| compound | symmetry | case | theory | result |
|---|---|---|---|---|
| Ti3InC2 | P63/mmc | dilute Pd solute | DFT-r2SCAN | enthalpy of solution of Pd -0.57 eV; enthalpy of solution of Pd at saturation 0.26 eV; lattice volume change per dissolved palladium atom -5.0 Å^3 |
| monoclinic CrMn₂O₄ | C2/c, no. 15 | - | DFT-HSE06 | theoretical direct band gap 2.87 eV; mass density 4.93 g/cm³; decomposition energy (negative if stable) 10 meV atom⁻¹ |
| monoclinic SnCdCu₂TeS₃ | Cm, no. 8 | - | r²SCAN+rVV10 | incompressibility 68 GPa |
| tetragonal In₂Ir₂Ni₄C(112) slab | P4/mmm, no. 123 | - | RPBE | DFT (RPBE) adsorption energy for N* -0.17 eV |
| orthorhombic PdNi₂Sc₆ | Immm, no. 71 | - | DFT-r2SCAN | E_f -0.43 eV per atom |
| hexagonal Sn₂InCo₃ | P6/mmm, no. 191 | - | DFT-r2SCAN | magnetic moment per atom 0.00 μ_B/atom |
| orthorhombic FeScSi | Pnma, no. 62 | - | DFT-PBEsol | weighted surface energy γ̄ (Wulff shape) 1.926 J/m²; fractional area of the dominant set of symmetry-equivalent faces on the Wulff polyhedron 40 %; Wulff shape flatness 1.03; degree of elongation of the equilibrium particle shape 1.25; particle sphericity from the Wulff construction 0.92; E_f of a 5 nm nanoparticle -0.526 eV per atom |
| rhombohedral Mn₂Ba₃O₈ | R3̄m, no. 166 | - | r²SCAN+U | theoretical direct band gap 2.16 eV; theoretical energy gap including spin-orbit interaction 2.12 eV |
| rhombohedral Mo₃Te₄ | R3̄, no. 148 | - | a learned potential, on slabs that it relaxed and DFT didn't | weighted surface energy ⟨γ⟩ from the Wulff construction (slabs optimised with an ML potential, not with DFT) 0.50 J/m²; relative area of the predominant {hkl} family on the equilibrium crystal shape (ECS), from MLIP-optimized slabs without DFT reoptimization 78 %; Wulff shape flatness (MLIP-relaxed slabs, no DFT relaxation) 1.05; Wulff shape elongation (MLIP-relaxed slabs, no DFT relaxation) 1; Wulff shape sphericity (MLIP-relaxed slabs, no DFT relaxation) 0.87 |
| Zn2TeCl3 | P21/c | - | r²SCAN+D4 | mass density 3.83 g/cm³; decomposition energy (negative if stable) 15 meV atom⁻¹ |
| trigonal Zr₂N₂S | P3̄m1, no. 164 | - | r²SCAN+rVV10 | mass density 5.56 g/cm³; decomposition energy (negative if stable) 11 meV atom⁻¹; atomization energy per atom 6.95 eV per atom |
| cubic Ru₂Sr₂O₇ | Fd3̄m, no. 227 | - | DFT-r2SCAN | rigidity modulus 87 GPa; Young's modulus of elasticity 222 GPa |